{"compound": "non-crystalline SiO2 with 4.1 surface OH groups per square nanometer", "system": "reaction O-H* + AlMe2(OiPr) → O-AlMe2* + iPrOH (AlMe2(OiPr) = isopropoxodimethylaluminium) at a full inhibitor layer of acetic acid (bound by AcOH + OH* → C2H3O2* + H2O; 3.4 per nm²), 10 Pa gas pressure, 1.45 nm² cell", "method": "transition-state theory on r2SCAN+rVV10", "remark": "not checked against measurements; one patch of a glass that a learned potential made; the slab has a lower form; with estimated vibrations", "log10 of the net rate per site in s⁻¹, ignoring competing reactions (150 °C)": 1.9, "log10 of the net rate per site in s⁻¹, ignoring competing reactions (250 °C)": 1.2, "log10 of the net rate per site in s⁻¹, ignoring competing reactions (350 °C)": 0.4}
{"compound": "non-crystalline Ta2O5 with 4.7 surface OH groups per square nanometer", "system": "reaction O-H* + HfCl4 → O-HfCl3* + HCl at a full inhibitor layer of bis(dimethylamino)dimethylsilane (bound by SiMe2(NMe2)2 + H* → SiC4H12N* + C2H7N; 3.1 per nm²), less one molecule per cell,, 10 Pa gas pressure, 1.27 nm² cell", "method": "transition-state theory on rev-vdW-DF2//r2SCAN+rVV10", "remark": "not checked against measurements; one patch of a glass that a learned potential made; other bonds change too; the slab has a lower form; with estimated vibrations", "log10 of the net rate per site in s⁻¹, ignoring competing reactions (150 °C)": 0.8, "log10 of the net rate per site in s⁻¹, ignoring competing reactions (250 °C)": 0.5, "log10 of the net rate per site in s⁻¹, ignoring competing reactions (350 °C)": 0.3}
{"compound": "clean W(110)", "system": "reaction C6H6N* + H2O → aniline + OH* at a full inhibitor layer of aniline (bound by aniline → C6H6N* + ½ H2; 2.0 per nm²), 10 Pa gas pressure, 1.48 nm² cell", "method": "transition-state theory on r2SCAN+rVV10", "remark": "this method missed its lab check on layers' densities and losses; a higher saddle may lie on the way; includes a rearrangement of the surface; the saddle covers only part of the step; the top comes before the co-reactant splits", "log10 of the net rate per site in s⁻¹, ignoring competing reactions (150 °C)": -14.5, "log10 of the net rate per site in s⁻¹, ignoring competing reactions (250 °C)": -10.0, "log10 of the net rate per site in s⁻¹, ignoring competing reactions (350 °C)": -7.2, "log10 of the net rate per site in s⁻¹, ignoring competing reactions (450 °C)": -5.2}
{"compound": "non-crystalline HfO2 with 6.7 surface OH groups per square nanometer", "system": "reaction EtSH → SEt* + H* (by S-H scission; EtSH = ethanethiol), 10 Pa gas pressure, 1.19 nm² cell", "method": "transition-state theory on optB88-vdW//r2SCAN+rVV10", "remark": "r2SCAN+rVV10 missed its lab check on sticking probabilities; one patch of a glass that a learned potential made; other bonds change too; the product can fall back, so it assumes a further step that takes 1 s; with estimated vibrations", "log10 of the net rate per site in s⁻¹, ignoring competing reactions (150 °C)": -4.3, "log10 of the net rate per site in s⁻¹, ignoring competing reactions (250 °C)": -6.0, "log10 of the net rate per site in s⁻¹, ignoring competing reactions (350 °C)": -7.2, "log10 of the net rate per site in s⁻¹, ignoring competing reactions (450 °C)": -8.0}